Crystal & Case & Functional & Remark & Result \\
\hline
a Ga vacancy with added H near the interface of amorphous HfO2 on amorphous InGa3Zn2O8 & 3.0 Å into the amorphous InGa3Zn2O8 from interface 1 & DFT-HSE06 & one site in one model; a metastable level; the passivant doesn't stay bonded at the defect; the defect moves or rebonds away from this site; includes a wider rearrangement of the stack; this method missed its lab check & (+3/+2) charge transition level above the a-InGa$_{3}$Zn$_{2}$O$_{8}$ VBM 1.29 eV \\
an O vacancy near the interface of amorphous Al2O3 on amorphous InGa3Zn2O8 & 0.7 Å into the amorphous Al2O3 from interface 1 & DFT-r2SCAN & one site in one model; one charge is only metastable; a lower structure may be missing; the same calculation in HSE06 missed its lab check & (+2/+1) charge transition level above the a-InGa$_{3}$Zn$_{2}$O$_{8}$ VBM 3.58 eV; (+2/0) charge transition level above the a-InGa$_{3}$Zn$_{2}$O$_{8}$ VBM 3.06 eV \\